First-principles data

Mo(111): cyclo[CH2CH2CH2CH2CH2]* → cyclo[CH2CH2CH2CH2CH]* + H* by RPBE//rev-vdW-DF2 -> energy of the transition state relative to the gas-phase reactant 0.86 eV
ZnInGaO4 (indium gallium zinc oxide) (#160), lanthanum on the zinc site, ordered model, charge +1, no free-carrier scattering, 1e20 defects/cm³, averaged over directions by r²SCAN + T-matrix and Boltzmann transport (remark: this method missed its lab check on dopants that give free carriers; the defect's scattering is probably a little low; the real, disordered material conducts heat much less well) -> lattice thermal conductivity at 200 K 21.1 W/(m K), lattice thermal conductivity at 400 K 11.0 W/(m K), lattice thermal conductivity at 600 K 7.70 W/(m K)
(-111) facet of monoclinic HfO2 hydroxylated to 2.3 terminal and 2.3 bridging OH sites per nm², loss peak (mostly the O-H stretch of OH bonded to Hf) in the infrared difference spectrum (after less before, reacting groups only, field normal to the surface, 20 cm-1 line width) of the step O-H* + SiMe3Cl → O-SiMe3* + HCl, 1.3 nm² cell by r²SCAN+rVV10 (remark: such values missed their lab check in r2SCAN+rVV10; the product may have lower forms) -> harmonic wavenumber 3809 cm-1
CH2CHCHCH2_ads on ruthenium (10-11) by optB88-vdW//rev-vdW-DF2 (remark: the same calculation in rev-vdW-DF2 missed its lab check on binding energies) -> harmonic free energy of adsorption at 10 Pa (200 °C) -1.21 eV, harmonic free energy of adsorption at 10 Pa (300 °C) -0.93 eV, harmonic free energy of adsorption at 10 Pa (400 °C) -0.64 eV